Computed values

At the SCAN+rVV10 level, K2WO2F4 (C2/m) (remark: doubtful) shows a mean electron effective mass of 6.37 electron masses. At the r²SCAN level, KCa2InBr6 (R3) shows a mean electron effective mass of 0.73 electron masses. According to mBJ, magnesium zinc thallium fluoride (MgZnTl₂F₆) (Fm3̄m, no. 225) has a mean electron effective mass of 0.52 electron masses. At the DFT-LDA level, GaSSeTl (C2/m, no. 12) (remark: doubtful: the gap is so narrow that the bands may be inverted) shows a mean electron effective mass of 0.21 electron masses. At the PBEsol+D3(BJ) level, Sn2TeS6 (P-31m) (remark: doubtful: the gap is so narrow that the bands may be inverted) shows a mean electron effective mass of 0.40 electron masses. According to DFT-LDA, BaCaW2O8 (I-4) (remark: doubtful) has a mean electron effective mass of 1.86 electron masses. According to EV93, cesium vanadium chloride (CsVCl₆) (F4̄3m, no. 216) (remark: doubtful) has a mean electron effective mass of 3.59 electron masses. At the HISS+SOC level, sodium copper carbide (NaCuC₂) (P4/mmm, no. 123) shows a mean electron effective mass of 0.39 electron masses.